{"compound": "clean monoclinic ZrO2(001)", "system": "ordered monolayer of the phosphonic acid C12H27O3P (R-PO(OH)2 → RPO3H* + H*, R = dodecyl, H* on a surface anion)", "method": "r2SCAN+rVV10 on rev-vdW-DF2 geometries", "remark": "not checked against measurements; the surface may rebuild to a lower form; a small difference, which magnifies errors; at one density or more, includes a rearrangement of the surface; at one density or more, protons moved, so the layer isn't quite the equation's product", "reaction energy per added molecule (on going from 2.48 to 3.73 per nm², negative if favourable) [eV]": -3.8}
{"compound": "the reaction Hf(NH2)CpCl2* → HfCp(NH)Cl2* + H* on Hf/N-terminated HfN(100)", "method": "harmonic transition-state theory on RPBE//rev-vdW-DF2", "remark": "the barrier may be too low, as DFT didn't follow the whole path", "log10 of the forward rate constant in s⁻¹ (200 °C)": 4.5, "log10 of the forward rate constant in s⁻¹ (300 °C)": 6.1, "log10 of the forward rate constant in s⁻¹ (400 °C)": 7.2, "log10 of the backward rate constant in s⁻¹ (300 °C, per site at unit coverages)": 2.1}
{"compound": "beta-Si3N4", "space_group": "P63/m", "system": "C on Si's site next to Ti on Si's site, charge +1, spin 1/2, about C1 symmetry, nucleus: C with 3 N at 1.36 to 1.39 Å, part of the defect, 2.6 Å from the atom with the most spin", "method": "DD-PBE0 on HSE06 geometries", "isotropic ¹³C hyperfine coupling a [MHz]": 0.20, "axial ¹³C hyperfine coupling b (A∥ = a + 2b) [MHz]": 0.85, "net spin on the atom (in its Voronoi cell) [electrons]": -0.001}
{"compound": "wurtzite ZnO with Li on 8.33% of the cation sites and Y on 8.33% of the cation sites", "system": "stress-free, one quasi-random Zn40Li4Y4O48 cell, single domain", "method": "DFT-LDA", "remark": "not checked against measurements", "piezoelectric constant e33 [C/m²]": 1.61, "piezoelectric constant e31 [C/m²]": -0.73, "piezoelectric constant e15 [C/m²]": -0.56, "piezoelectric constant e31,f of a clamped film [C/m²]": -1.70}
{"compound": "hydrogen atom adsorbed on Co/Si-terminated CoSi (100) with a prior H coverage of 10.2 per nm²", "system": "slab cell with a surface area of 1.56 nm²", "method": "RPBE//rev-vdW-DF2", "remark": "the same calculation in rev-vdW-DF2 missed its lab check on clean surfaces", "formation energy (against H2(g)) [eV]": 0.15}
{"compound": "gaseous VHEt3", "system": "name: triethylhydridovanadium", "method": "binary-encounter-Bethe (BEB) theory on Hartree-Fock orbitals with an ωB97M-V threshold", "remark": "not checked against measurements", "peak total electron-impact ionization cross section [Å²]": 20.9, "electron energy at the peak of the ionization cross section [eV]": 75}
{"compound": "In-Ga-Zn oxide (amorphous, 1:1:2 metal atomic ratio)", "system": "Zn atom (bonded to 4 O at 1.89 to 2.02 Å), quenched structure 8, no defects", "method": "LAK on r2SCAN geometries", "remark": "such values missed their lab check; a learned potential made the glass", "quadrupole coupling C_Q of ⁶⁷Zn [MHz]": 19.6}
{"compound": "isolated W atom dissolved in borosilicate glass (B/Si = 4/15)", "system": "q = 0, mean over supercells", "method": "r2SCAN meta-GGA", "remark": "the glass is a bond-switching model", "Bader charge of W (at the start of migration) [e]": 1.42, "net spin moment (at the start of migration) [μB]": 1, "distance from W to its nearest atom (at the start of migration) [Å]": 1.85, "strain energy of the glass (at the start of migration) [eV]": 11.79}
{"compound": "freestanding (001)-oriented monoclinic Hf0.5Zr0.5O2 (P21/c) thin film with a thickness of 6 cation layers", "system": "2×1 lateral cell, Hf and Zr alternating plane by plane, bare surfaces, 1 Zn on Hf sites and 1 O vacancy per 53 Å² cell, dopants in the second cation layer in from the face with the lower vacuum level before doping", "method": "PBEsol on r2SCAN+rVV10 geometries", "remark": "not checked against measurements", "solution energy (taking up wurtzite ZnO and giving off monoclinic HfO2) [eV per Zn]": 0.821, "change on doping in the vacuum-level step (face with the higher vacuum level before doping minus face with the lower vacuum level before doping) [eV]": -0.45}
{"compound": "hydroxylated monoclinic HfO2(-111), with 2.3 terminal OH, 2.3 bridging OH and 2.3 H2O per nm²", "system": "surface O atom (bonded to 3 Hf, and to Ta of the adsorbate; 1.2 Å below the adsorbate-free surface's top heavy atom) beside the adsorbed product of the step O-H* + Ta(NMe2)5 → O-Ta(NMe2)4* + HNMe2, coverage 0.76 per nm²", "method": "PBEsol ΔSCF on r2SCAN+rVV10 geometries", "remark": "its lab check passed, but had no case like this; the product may have lower forms", "core-level O 1s binding energy (from the vacuum level of the adsorbate-free surface, calibrated to one measured line) [eV]": 534.88, "core-level O 1s binding-energy shift (relative to the substrate's own line) [eV]": 0.00}
{"compound": "4H-SiC", "space_group": "P63mc", "system": "Si on C's site next to vanadium (V, which isn't a vacancy) on Si's site, 4H polytype, charge 0, spin 1/2, on the quasi-cubic site of C and the quasi-cubic site of Si, about C1 symmetry, nucleus: C with 3 Si at 1.85 to 1.86 Å and 1 V at 1.99 Å, 1.99 Å from the atom with the most spin", "method": "HSE06 hybrid DFT", "principal ¹³C hyperfine value (smallest in size) [MHz]": -7.70, "principal ¹³C hyperfine value (middle in size) [MHz]": -15.2, "principal ¹³C hyperfine value (largest in size) [MHz]": -16.6, "core-polarization part of the isotropic ¹³C hyperfine coupling [MHz]": 0.02}
{"compound": "otherwise hydrogen-saturated 2×1 silicon (001) surface", "system": "band of the bend of SiH bonded to Ge and two Si (2 modes per cell) at the reacting site after the step SiH4(g) → SiH3* + H* (at the two atoms of one dimer (bare Si and bare Ge)), 2.4 nm² per periodic cell", "method": "r2SCAN+rVV10", "remark": "not checked against measurements; the product may have lower forms", "infrared intensity (per cell, field normal to the surface) [km/mol]": 0.6}
{"compound": "In-Ga-Zn oxide (amorphous, 2:1:3 metal atomic ratio)", "system": "In atom (bonded to 6 O at 2.11 to 2.29 Å), quenched structure 5, no defects", "method": "r2SCAN with semicore states", "remark": "such values missed their lab check, which had only other elements; a learned potential made the glass", "quadrupole coupling C_Q of ¹¹⁵In [MHz]": -186}
{"compound": "vapor-phase conversion of Ti(CH3)Br3 and Al(CH3)3 into Ti(CH3)2Br2 and Al(CH3)2Br by exchange of ligands", "method": "transition-state theory with Eckart tunneling on ωB97M-V//ωB97X-D3(BJ)", "remark": "not checked against measurements; a lower saddle may exist; overstated, as the saddle lies below the reactants", "log10 of the reaction probability per collision (100 °C, high-pressure limit)": -5.4, "log10 of the reaction probability per collision (200 °C, high-pressure limit)": -5.5, "log10 of the reaction probability per collision (300 °C, high-pressure limit)": -5.6, "log10 of the reaction probability per collision (400 °C, high-pressure limit)": -5.6}
{"compound": "zincblende gallium monophosphide", "system": "Cd–Cd complex (Cd_Ga–Cd_Ga), charge -1, spin 1/2, about C2v symmetry, nucleus: Ga with 4 P at 2.30 to 2.37 Å, 2.3 Å from the atom with the most spin, mean of 2 alike", "method": "DD-PBE0 on HSE06 geometries", "remark": "the isotropic part lacks core polarization", "isotropic ⁶⁹Ga hyperfine coupling a [MHz]": -34.9, "axial ⁶⁹Ga hyperfine coupling b (A∥ = a + 2b) [MHz]": -1.01}
{"compound": "In-Ga-Zn oxide (amorphous, 5:1:6 metal atomic ratio)", "system": "O atom (bonded to 2 In and 2 Zn; 2.91 Å from the defect) at an O vacancy holding one H (charge -1; as H on metal; the missing O was bonded to 4 In; nearest metals In at 1.5 Å, In at 2.1 Å, In at 2.2 Å, In at 2.5 Å and Zn at 3.7 Å)", "method": "HSE06 on r2SCAN geometries", "remark": "such values missed their lab check; a learned potential made the glass; it may ionize in a larger cell; metals trap two of the electrons, and in HSE06 such forms are almost never as stable as charge +1", "quadrupole coupling C_Q of ¹⁷O [MHz]": -3.12}